Simulation summary

r²SCAN+rVV10 predicts that the reaction [C6H6N]* + MoO2Cl2 → Cl* + [C6H6N]MoO2Cl at a full inhibitor layer of aniline (bound by aniline → C6H6N* + ½ H2; 3.7 per nm²) on bare Cu(110) (1.08 nm² cell) (remark: not checked against measurements) has a reaction energy (from the separated reactants to the separated products) of -0.27 eV.

transition-state theory on ωB97M-V//r²SCAN+rVV10 predicts that methoxo(methyl)bis(methylcyclopentadienyl)hafnium adsorbed on amorphous HfO₂ surface with 6.7 F atoms per nm² (slab cell with a surface area of 1.19 nm²) (remark: not checked against measurements; one patch of a glass that a learned potential made; the slab has a lower form) has a Arrhenius activation energy of molecular desorption (250 °C) of 2.06 eV, a log10 of the rate constant of molecular desorption in s⁻¹ (150 °C) of -4.0, a log10 of the rate constant of molecular desorption in s⁻¹ (250 °C) of 0.7, a log10 of the rate constant of molecular desorption in s⁻¹ (350 °C) of 3.9 and a log10 of the rate constant of molecular desorption in s⁻¹ (450 °C) of 6.2.

optB88-vdW//r²SCAN+rVV10 predicts that tricarbonyl(cycloheptatriene)molybdenum adsorbed on a full inhibitor layer of aniline (bound by aniline → C6H6N* + ½ H2; 4.5 per nm²) on bare TiN(100) (1.78 nm² cell) (remark: not checked against measurements) has a molecular adsorption energy (negative if bound) of -0.64 eV.

optB88-vdW//r²SCAN+rVV10 gives the reaction Hf(MeCp)2Me(OMe) → C14H19HfO* + H* (by C-H scission; Hf(MeCp)2Me(OMe) = methoxo(methyl)bis(methylcyclopentadienyl)hafnium) at a full inhibitor layer of butanethiol (bound by BuSH → C4H9S* + ½ H2; 6.1 per nm²), less one molecule per cell, on bare W(110) slab (slab cell with a surface area of 1.48 nm²) (remark: not checked against measurements; an unconfirmed saddle; the reference layer relaxed to a lower form) a transition-state energy (relative to the separated reactants) of 1.34 eV, an activation barrier (from the adsorbed state) of 2.30 eV and a shift of the transition-state energy by the inhibitor (inhibited less uninhibited surface, each at its best site) of 3.57 eV.